First-principles data

| crystal | symmetry | system | theory | remark | net spin moment [Bohr magnetons per atom] |
|---|---|---|---|---|---|
| Al4CoFeO8 | #216 | - | PBEsol+SOC | not the ground state | 0.50 |
| PtCo3 | #139 | -4.5% [001] uniaxial strain | BEEF-vdW | - | 1.38 |
| Au3CuNi8 | #187 | under 6 GPa pressure | GAM | doubtful | 0.35 |
| GaFeLa2C | #123 | in the Sc2FeGaC lattice | optB86b-vdW | - | 0.00 |